Within SCAN, L12 AlCu3 is found to have a density of states within about 0.4 eV of the Fermi level of 0.283 states/eV per atom and an energy of mixing from Cu and Al in the Fm-3m structure of -249.4 meV/atom.
Within PBEsol, In3Sn intermetallic (I4/mmm) (remark: doubtful: the k-mesh, or the interpolation on it, may be too coarse) is found to have a density of states within about 0.4 eV of the Fermi level of 0.447 states/eV per atom.
Within PBEsol, L10 PdPt (P4/mmm) (remark: doubtful: the average over energy may be far from the value at the Fermi level itself, and can even change the other way) is found to have a density of states within about 0.4 eV of the Fermi level of 1.521 states/eV per atom.
ruthenium aluminum silicide (Ru4Al3Si) (Im-3m) was studied in optB88-vdW, where its density of states within about 0.4 eV of the Fermi level equals 0.566 states/eV per atom.
PdRh (P4/mmm) was studied in r²SCAN+rVV10, where its density of states within about 0.4 eV of the Fermi level equals 1.596 states/eV per atom and its energy of mixing from Pd and Rh in the Fm-3m structure equals 112.1 meV/atom.
Ca3Ag (Pm-3m) was studied in PBEsol (remark: doubtful), where its density of states within about 0.4 eV of the Fermi level equals 0.964 states/eV per atom.
Within PBE, L12 lanthanum tristannide is found to have a density of states within about 0.4 eV of the Fermi level of 0.583 states/eV per atom.
ScTiN2 (P4/nmm) (2 + 2 superlattice) was studied in r²SCAN, where its density of states within about 0.4 eV of the Fermi level equals 0.265 states/eV per atom.